- MgZn₃Se₄ (P4̄3m): r2SCAN+rVV10 bulk modulus 63 GPa
- CdCN2 (R-3m): r2SCAN+rVV10 bulk modulus 103 GPa
- HfIn₄C₄ (P3̄m1): PBEsol bulk modulus 125 GPa
- ScZr (P-6m2): r2SCAN bulk modulus 75 GPa
- Ba₃TaAs₃O (Pnma): r2SCAN+rVV10 bulk modulus 42 GPa
- NaAcS₂ (I4₁/amd): r2SCAN bulk modulus 41 GPa
- Sc₄TaN₅ (C2/m): r2SCAN bulk modulus 240 GPa
- Y₃GeS₂ (P3̄m1): r2SCAN bulk modulus 80 GPa